At the transition-state theory on HSE06-D3(BJ)//r2SCAN+rVV10 level, RuO4 adsorbed on a full inhibitor layer of 2,2,6,6-tetramethyl-3,5-heptanedione (enol) (bound by Hthd + OH* → C11H19O2* + H2O; 1.4 per nm²), less one molecule per cell, on amorphous SiO2 surface with an OH density of 4.1 nm⁻² (1.45 nm² cell, gas at 10 Pa) (remark: not checked against measurements; one patch of a glass that a learned potential made; the slab has a lower form; with estimated vibrations) shows a log10 of the equilibrium fractional coverage by the intact molecule, ignoring reactions (250 °C) of -6.5.
According to HSE06-D3(BJ)//r2SCAN+rVV10, the reaction AsH3(g) → AsH2* + H* (dissociative adsorption) at two neighbouring rebonded atoms at a step's foot (bare Ge and bare Ge) on otherwise H-passivated Si(001)-2×1 surface with rebonded SB steps (4.73 nm² cell) (remark: r2SCAN+rVV10 missed its lab check on barriers) has an activation barrier (from the adsorbed state) of 0.13 eV, a transition-state energy (relative to the separated reactants) of -0.81 eV and a reverse barrier of 1.52 eV.